vacant O site with nitrogen introduced, located close to where amorphous Al₂O₃ meets the (001) face of bixbyite In₂O₃, 1.9 Å from interface 1 on the amorphous Al₂O₃ side by HSE06 (remark: one site in one model) → M_tot (spin) for charge state +3 2 μ_B, d_min of the N atom (bond to O, q = +3) 1.273 Å, IAO partial charge on N (charge state +3) 0.00 e, maximum Hirshfeld spin moment on a single atom (N), charge state +3 1.24 μ_B
atomic I adsorbed on Si-terminated C54-TiSi2(111) precovered with 17.6 Ti per nm², 1.36 nm² surface supercell by rev-vdW-DF2 (remark: this method missed its lab check on clean surfaces; the program warned about an electronic state) → surface binding energy of the adsorbate, E_b (negative if bound) -4.10 eV, weakening of adsorption relative to the clean surface (positive if weaker) -1.64 eV
the gas-phase dissociative ionization e⁻ + Hthd → (CH3)2CC(OH)CHC(O)C(CH3)3 + CH3⁺ + 2 e⁻, parent molecule: 2,2,6,6-tetramethyl-3,5-heptanedione (enol) by r2SCAN-D4//ωB97X-D3(BJ) → thermodynamic threshold energy at 0 K 12.86 eV
am-Ga₂O₃, O atom (neighbours Ga at 1.87 Å (which has 3 O), Ga at 1.95 Å (5 O), Ga at 1.95 Å (4 O); 1.91 Å from the defect) at an O vacancy holding one H (charge 0; as H on metal; the missing O was bonded to 3 Ga; nearest metals Ga at 1.2 Å, Ga at 1.8 Å, Ga at 2.5 Å, Ga at 3.1 Å and Ga at 3.2 Å) by r2SCAN (remark: a learned potential made the glass; this form is never the stable one in HSE06) → s-orbital spin population in the atom's PAW sphere 0.004 electrons, p component of the local spin magnetization in the PAW sphere 0.074 electrons
formation of Pt(C₂H₅)(CH₃)₂I from Pt(CH₃)₂ and CH₃CH₂I by gas-phase oxidative addition by CCSD(T)//ωB97X-D3(BJ) (remark: the same calculation in ωB97M-V missed its lab check on activation energies; backside and radical paths weren't searched; its basis overbinds saddles with such heavy atoms, so the barrier is probably too low) → enthalpy of activation at 298 K (singlet pathway, from separated reactants) -36.1 kJ/mol
CrB-type HfAl by r2SCAN + spin-orbit coupling (remark: not checked against measurements) → squared Drude plasma frequency (ħω_p)² along a 42.0 eV², square of the intraband plasma energy along the b axis 12.3 eV², ħ²ω_p² (Drude, E ∥ c) 13.9 eV²
amorphous SiO_x network with stoichiometry x = 1.75 (represented by Si₄₀O₇₀), reaction Si-Si + HF → Si-F + H-Si of one molecule with one Si-Si bond, one bond selected for low TS energy, r = 2.29 Å, CN(attacked Si) = 3 O + 1 Si, CN(leaving Si) = 3 O + 1 Si, angles to the bond at the leaving atom 100°, 109° and 120° by PBE0-D3(BJ) on r2SCAN+rVV10 geometries (remark: barely checked against measurements; the glass is a bond-switching model; other bonds change too; probably about 0.2 eV too low, to judge by coupled cluster on molecules) → relative TS energy ΔE_TS (w.r.t. the gas-phase reactant and guest-free glass) 1.40 eV, reaction barrier measured from the molecule's most stable state beside the bond 1.14 eV
Si(100)(2×1) with two H atoms per dimer (one on each Si), etch step (*Si)2(*SiH)SiH + I(g) → (*Si)2(*SiH)Si• + HI(g) (I• taking H), 1.18 nm² supercell by r2SCAN+rVV10 (remark: its k-points omit Γ, so the gap may be too wide) → calculated initial thin-slab band gap including surface states 1.69 eV, calculated thin-slab E_gap incl. surface states after reaction and desorption of any volatile product 1.13 eV